hexagonal barium titanium selenide, negative charge carriers (e⁻) by r2SCAN+SOC (remark: The undoped crystal's own electrons and holes change the coefficient by 10 μV/K or more up to 10²⁰ per cm³ at 300 K, up to 10²¹ at 600 K and up to 10²¹ at 900 K, and the second set's often at heavier doping and lower temperature too. Those values, of which some even have their sign reversed, hang on the overlap, and on giving electrons and holes the same relaxation time. r2SCAN can close a real gap. HSE06 gives these bands no gap) → thermoelectric power (TEP) at 600 K with doping of 1e+18 per cubic centimetre -14 μV/K, thermoelectric power (TEP) at 600 K with doping of 1e+19 per cubic centimetre -14 μV/K, thermoelectric power (TEP) at 600 K with doping of 1e+20 per cubic centimetre -19 μV/K, thermoelectric power (TEP) at 600 K with doping of 1e+21 per cubic centimetre -23 μV/K
Ba2PtZrO6 (Fm-3m), electrons by r2SCAN+SOC → thermoelectric power (TEP) at 600 K with doping of 1e+18 per cubic centimetre -691 μV/K, thermoelectric power (TEP) at 600 K with doping of 1e+19 per cubic centimetre -492 μV/K, thermoelectric power (TEP) at 600 K with doping of 1e+20 per cubic centimetre -294 μV/K, thermoelectric power (TEP) at 600 K with doping of 1e+21 per cubic centimetre -103 μV/K
Mg2ZnF6 (Pnnm), electrons by HSE06+SOC → thermoelectric power (TEP) at 600 K with doping of 1e+18 per cubic centimetre -506 μV/K, thermoelectric power (TEP) at 600 K with doping of 1e+19 per cubic centimetre -310 μV/K, thermoelectric power (TEP) at 600 K with doping of 1e+20 per cubic centimetre -133 μV/K
bismuthinite (Bi2S3) (Pnma), electrons by r2SCAN+SOC (remark: The undoped crystal's own electrons and holes change the coefficient by 10 μV/K or more up to 10¹⁸ per cm³ at 900 K, and the second set's often at heavier doping and lower temperature too. Those values hang on the gap, and on giving electrons and holes the same relaxation time. r2SCAN usually makes a gap too narrow. HSE06 gives these bands a gap of 1.46 eV) → thermoelectric power (TEP) at 600 K with doping of 1e+18 per cubic centimetre -563 μV/K, thermoelectric power (TEP) at 600 K with doping of 1e+19 per cubic centimetre -365 μV/K, thermoelectric power (TEP) at 600 K with doping of 1e+20 per cubic centimetre -173 μV/K, thermoelectric power (TEP) at 600 K with doping of 1e+21 per cubic centimetre -48 μV/K
Ca2BiScO6 (P21/c), electrons by r2SCAN+SOC → thermoelectric power (TEP) at 600 K with doping of 1e+18 per cubic centimetre -599 μV/K, thermoelectric power (TEP) at 600 K with doping of 1e+19 per cubic centimetre -404 μV/K, thermoelectric power (TEP) at 600 K with doping of 1e+20 per cubic centimetre -226 μV/K, thermoelectric power (TEP) at 600 K with doping of 1e+21 per cubic centimetre -100 μV/K
Tl2HgSnSe4 (thallium mercury tin selenide) (I-42m), negative charge carriers (e⁻) by HSE06+SOC → thermoelectric power (TEP) at 600 K with doping of 1e+18 per cubic centimetre -549 μV/K, thermoelectric power (TEP) at 600 K with doping of 1e+19 per cubic centimetre -354 μV/K, thermoelectric power (TEP) at 600 K with doping of 1e+20 per cubic centimetre -189 μV/K, thermoelectric power (TEP) at 600 K with doping of 1e+21 per cubic centimetre -60 μV/K
La2SnO5 (Pnma), electrons by r2SCAN+SOC → thermoelectric power (TEP) at 600 K with doping of 1e+18 per cubic centimetre -492 μV/K, thermoelectric power (TEP) at 600 K with doping of 1e+19 per cubic centimetre -296 μV/K, thermoelectric power (TEP) at 600 K with doping of 1e+20 per cubic centimetre -122 μV/K
Y2Ti2O5S2 (I4/mmm), electrons by HSE06+SOC → thermoelectric power (TEP) at 600 K with doping of 1e+18 per cubic centimetre -630 μV/K, thermoelectric power (TEP) at 600 K with doping of 1e+19 per cubic centimetre -431 μV/K, thermoelectric power (TEP) at 600 K with doping of 1e+20 per cubic centimetre -234 μV/K, thermoelectric power (TEP) at 600 K with doping of 1e+21 per cubic centimetre -59 μV/K
chalcopyrite-type CuPN2, negative charge carriers (e⁻) by HSE06+SOC → thermoelectric power (TEP) at 600 K with doping of 1e+18 per cubic centimetre -463 μV/K, thermoelectric power (TEP) at 600 K with doping of 1e+19 per cubic centimetre -268 μV/K, thermoelectric power (TEP) at 600 K with doping of 1e+20 per cubic centimetre -102 μV/K
Hg2CdS3 (Cc), holes by HSE06+SOC → thermoelectric power (TEP) at 600 K with doping of 1e+18 per cubic centimetre 663 μV/K, thermoelectric power (TEP) at 600 K with doping of 1e+19 per cubic centimetre 465 μV/K, thermoelectric power (TEP) at 600 K with doping of 1e+20 per cubic centimetre 270 μV/K, thermoelectric power (TEP) at 600 K with doping of 1e+21 per cubic centimetre 101 μV/K
cesium trifluoromethoxide (P2_1/c), positive charge carriers (holes) by HSE06+SOC (remark: The holes are so heavy that they may hop rather than move in bands, which the calculation assumes) → thermoelectric power (TEP) at 600 K with doping of 1e+18 per cubic centimetre 876 μV/K, thermoelectric power (TEP) at 600 K with doping of 1e+19 per cubic centimetre 678 μV/K, thermoelectric power (TEP) at 600 K with doping of 1e+20 per cubic centimetre 479 μV/K, thermoelectric power (TEP) at 600 K with doping of 1e+21 per cubic centimetre 281 μV/K
calcium carbide-III, negative charge carriers (e⁻) by r2SCAN+SOC → thermoelectric power (TEP) at 600 K with doping of 1e+18 per cubic centimetre -582 μV/K, thermoelectric power (TEP) at 600 K with doping of 1e+19 per cubic centimetre -384 μV/K, thermoelectric power (TEP) at 600 K with doping of 1e+20 per cubic centimetre -196 μV/K, thermoelectric power (TEP) at 600 K with doping of 1e+21 per cubic centimetre -60 μV/K
α-zirconium tungstate, positive charge carriers (holes) by r2SCAN+SOC (remark: The holes are so heavy that they may hop rather than move in bands, which the calculation assumes) → thermoelectric power (TEP) at 600 K with doping of 1e+18 per cubic centimetre 799 μV/K, thermoelectric power (TEP) at 600 K with doping of 1e+19 per cubic centimetre 600 μV/K, thermoelectric power (TEP) at 600 K with doping of 1e+20 per cubic centimetre 402 μV/K, thermoelectric power (TEP) at 600 K with doping of 1e+21 per cubic centimetre 200 μV/K
tetragonal bismuth titanate, negative charge carriers (e⁻) by r2SCAN+SOC → thermoelectric power (TEP) at 600 K with doping of 1e+18 per cubic centimetre -522 μV/K, thermoelectric power (TEP) at 600 K with doping of 1e+19 per cubic centimetre -326 μV/K, thermoelectric power (TEP) at 600 K with doping of 1e+20 per cubic centimetre -152 μV/K, thermoelectric power (TEP) at 600 K with doping of 1e+21 per cubic centimetre -82 μV/K
KPt2Se3 (potassium platinum selenide) (R-3m), positive charge carriers (holes) by r2SCAN+SOC (remark: The undoped crystal's own electrons and holes change the coefficient by 10 μV/K or more up to 10¹⁹ per cm³ at 900 K, and the second set's often at heavier doping and lower temperature too. Those values, of which some even have their sign reversed, hang on the gap, and on giving electrons and holes the same relaxation time. r2SCAN usually makes a gap too narrow. HSE06 gives these bands a gap of 1.44 eV) → thermoelectric power (TEP) at 600 K with doping of 1e+18 per cubic centimetre 693 μV/K, thermoelectric power (TEP) at 600 K with doping of 1e+19 per cubic centimetre 498 μV/K, thermoelectric power (TEP) at 600 K with doping of 1e+20 per cubic centimetre 302 μV/K, thermoelectric power (TEP) at 600 K with doping of 1e+21 per cubic centimetre 122 μV/K
HgAsP (R3m), negative charge carriers (e⁻) by r2SCAN+SOC (remark: The undoped crystal's own electrons and holes change the coefficient by 10 μV/K or more up to 10¹⁸ per cm³ at 600 K and up to 10¹⁹ at 900 K, and the second set's often at heavier doping and lower temperature too. Those values hang on the gap, and on giving electrons and holes the same relaxation time. r2SCAN usually makes a gap too narrow. HSE06 gives these bands a gap of 0.70 eV) → thermoelectric power (TEP) at 600 K with doping of 1e+18 per cubic centimetre -435 μV/K, thermoelectric power (TEP) at 600 K with doping of 1e+19 per cubic centimetre -380 μV/K, thermoelectric power (TEP) at 600 K with doping of 1e+20 per cubic centimetre -201 μV/K, thermoelectric power (TEP) at 600 K with doping of 1e+21 per cubic centimetre -72 μV/K
Sb3AsTe6 (P21/m), electrons by HSE06+SOC → thermoelectric power (TEP) at 600 K with doping of 1e+18 per cubic centimetre -199 μV/K, thermoelectric power (TEP) at 600 K with doping of 1e+19 per cubic centimetre -222 μV/K, thermoelectric power (TEP) at 600 K with doping of 1e+20 per cubic centimetre -100 μV/K, thermoelectric power (TEP) at 600 K with doping of 1e+21 per cubic centimetre -36 μV/K
Zn3La3Ge2SbO14 (P321), negative charge carriers (e⁻) by HSE06+SOC → thermoelectric power (TEP) at 600 K with doping of 1e+18 per cubic centimetre -481 μV/K, thermoelectric power (TEP) at 600 K with doping of 1e+19 per cubic centimetre -286 μV/K, thermoelectric power (TEP) at 600 K with doping of 1e+20 per cubic centimetre -116 μV/K
2H-WS2 (P63/mmc), electrons by r2SCAN+SOC (remark: The undoped crystal's own electrons and holes change the coefficient by 10 μV/K or more up to 10¹⁸ per cm³ at 900 K, and the second set's often at heavier doping and lower temperature too. Those values hang on the gap, and on giving electrons and holes the same relaxation time. r2SCAN usually makes a gap too narrow. HSE06 gives these bands a gap of 1.60 eV) → thermoelectric power (TEP) at 600 K with doping of 1e+18 per cubic centimetre -720 μV/K, thermoelectric power (TEP) at 600 K with doping of 1e+19 per cubic centimetre -522 μV/K, thermoelectric power (TEP) at 600 K with doping of 1e+20 per cubic centimetre -326 μV/K, thermoelectric power (TEP) at 600 K with doping of 1e+21 per cubic centimetre -144 μV/K
TlIn3F10 (thallium indium fluoride) (Pmma), positive charge carriers (holes) by HSE06+SOC → thermoelectric power (TEP) at 600 K with doping of 1e+18 per cubic centimetre 762 μV/K, thermoelectric power (TEP) at 600 K with doping of 1e+19 per cubic centimetre 564 μV/K, thermoelectric power (TEP) at 600 K with doping of 1e+20 per cubic centimetre 365 μV/K, thermoelectric power (TEP) at 600 K with doping of 1e+21 per cubic centimetre 166 μV/K
zinc blende ZnS, negative charge carriers (e⁻) by HSE06+SOC → thermoelectric power (TEP) at 600 K with doping of 1e+18 per cubic centimetre -380 μV/K, thermoelectric power (TEP) at 600 K with doping of 1e+20 per cubic centimetre -61 μV/K
BiSF (Pnma), positive charge carriers (holes) by HSE06+SOC → thermoelectric power (TEP) at 600 K with doping of 1e+18 per cubic centimetre 774 μV/K, thermoelectric power (TEP) at 600 K with doping of 1e+19 per cubic centimetre 575 μV/K, thermoelectric power (TEP) at 600 K with doping of 1e+20 per cubic centimetre 378 μV/K, thermoelectric power (TEP) at 600 K with doping of 1e+21 per cubic centimetre 186 μV/K
GaAlTe2 (gallium aluminum telluride) (P-6m2), negative charge carriers (e⁻) by r2SCAN+SOC (remark: The undoped crystal's own electrons and holes change the coefficient by 10 μV/K or more up to 10¹⁸ per cm³ at 900 K, and the second set's often at heavier doping and lower temperature too. Those values hang on the gap, and on giving electrons and holes the same relaxation time. r2SCAN usually makes a gap too narrow. HSE06 gives these bands a gap of 1.10 eV) → thermoelectric power (TEP) at 600 K with doping of 1e+18 per cubic centimetre -578 μV/K, thermoelectric power (TEP) at 600 K with doping of 1e+19 per cubic centimetre -382 μV/K, thermoelectric power (TEP) at 600 K with doping of 1e+20 per cubic centimetre -188 μV/K, thermoelectric power (TEP) at 600 K with doping of 1e+21 per cubic centimetre -60 μV/K
C16H8Cl2Cu2N4O2 (P-1), negative charge carriers (e⁻) by r2SCAN+SOC (remark: The undoped crystal's own electrons and holes change the coefficient by 10 μV/K or more up to 10¹⁹ per cm³ at 300 K, up to 10²⁰ at 600 K and up to 10²¹ at 900 K, and the second set's often at heavier doping and lower temperature too. Those values, of which some even have their sign reversed, hang on the gap, and on giving electrons and holes the same relaxation time. r2SCAN usually makes a gap too narrow. HSE06 gives these bands a gap of 0.80 eV; The electrons are so heavy that they may hop rather than move in bands, which the calculation assumes) → thermoelectric power (TEP) at 600 K with doping of 1e+18 per cubic centimetre 94 μV/K, thermoelectric power (TEP) at 600 K with doping of 1e+19 per cubic centimetre 82 μV/K, thermoelectric power (TEP) at 600 K with doping of 1e+20 per cubic centimetre -26 μV/K, thermoelectric power (TEP) at 600 K with doping of 1e+21 per cubic centimetre -95 μV/K
Sn(SCN)F (Pnma), holes by HSE06+SOC → thermoelectric power (TEP) at 600 K with doping of 1e+18 per cubic centimetre 677 μV/K, thermoelectric power (TEP) at 600 K with doping of 1e+19 per cubic centimetre 479 μV/K, thermoelectric power (TEP) at 600 K with doping of 1e+20 per cubic centimetre 286 μV/K, thermoelectric power (TEP) at 600 K with doping of 1e+21 per cubic centimetre 116 μV/K
Li4MoO5 (lithium molybdenum oxide) (P-1), negative charge carriers (e⁻) by HSE06+SOC → thermoelectric power (TEP) at 600 K with doping of 1e+18 per cubic centimetre -784 μV/K, thermoelectric power (TEP) at 600 K with doping of 1e+19 per cubic centimetre -585 μV/K, thermoelectric power (TEP) at 600 K with doping of 1e+20 per cubic centimetre -387 μV/K, thermoelectric power (TEP) at 600 K with doping of 1e+21 per cubic centimetre -189 μV/K
Al2WO6 (aluminum tungsten oxide) (P-31m), positive charge carriers (holes) by HSE06+SOC → thermoelectric power (TEP) at 600 K with doping of 1e+18 per cubic centimetre 640 μV/K, thermoelectric power (TEP) at 600 K with doping of 1e+19 per cubic centimetre 443 μV/K, thermoelectric power (TEP) at 600 K with doping of 1e+20 per cubic centimetre 256 μV/K, thermoelectric power (TEP) at 600 K with doping of 1e+21 per cubic centimetre 130 μV/K
zirconium molybdate (P-3m1), negative charge carriers (e⁻) by r2SCAN+SOC → thermoelectric power (TEP) at 600 K with doping of 1e+18 per cubic centimetre -684 μV/K, thermoelectric power (TEP) at 600 K with doping of 1e+19 per cubic centimetre -486 μV/K, thermoelectric power (TEP) at 600 K with doping of 1e+20 per cubic centimetre -293 μV/K, thermoelectric power (TEP) at 600 K with doping of 1e+21 per cubic centimetre -121 μV/K
Ca5SeS4 (C2/m), electrons by r2SCAN+SOC → thermoelectric power (TEP) at 600 K with doping of 1e+18 per cubic centimetre -592 μV/K, thermoelectric power (TEP) at 600 K with doping of 1e+19 per cubic centimetre -394 μV/K, thermoelectric power (TEP) at 600 K with doping of 1e+20 per cubic centimetre -205 μV/K, thermoelectric power (TEP) at 600 K with doping of 1e+21 per cubic centimetre -65 μV/K
Ba2ZnAs2 (Ibam), electrons by r2SCAN+SOC (remark: The undoped crystal's own electrons and holes change the coefficient by 10 μV/K or more up to 10¹⁹ per cm³ at 900 K, and the second set's often at heavier doping and lower temperature too. Those values hang on the gap, and on giving electrons and holes the same relaxation time. r2SCAN usually makes a gap too narrow. HSE06 gives these bands a gap of 1.11 eV) → thermoelectric power (TEP) at 600 K with doping of 1e+18 per cubic centimetre -566 μV/K, thermoelectric power (TEP) at 600 K with doping of 1e+19 per cubic centimetre -373 μV/K, thermoelectric power (TEP) at 600 K with doping of 1e+20 per cubic centimetre -206 μV/K, thermoelectric power (TEP) at 600 K with doping of 1e+21 per cubic centimetre -107 μV/K
CaNiF6 (calcium nickel fluoride) (R-3), negative charge carriers (e⁻) by HSE06+SOC (remark: The electrons are so heavy that they may hop rather than move in bands, which the calculation assumes) → thermoelectric power (TEP) at 600 K with doping of 1e+18 per cubic centimetre -873 μV/K, thermoelectric power (TEP) at 600 K with doping of 1e+19 per cubic centimetre -674 μV/K, thermoelectric power (TEP) at 600 K with doping of 1e+20 per cubic centimetre -476 μV/K, thermoelectric power (TEP) at 600 K with doping of 1e+21 per cubic centimetre -277 μV/K
GaBiTeO6 (P312), negative charge carriers (e⁻) by r2SCAN+SOC → thermoelectric power (TEP) at 600 K with doping of 1e+18 per cubic centimetre -566 μV/K, thermoelectric power (TEP) at 600 K with doping of 1e+19 per cubic centimetre -370 μV/K, thermoelectric power (TEP) at 600 K with doping of 1e+20 per cubic centimetre -192 μV/K, thermoelectric power (TEP) at 600 K with doping of 1e+21 per cubic centimetre -70 μV/K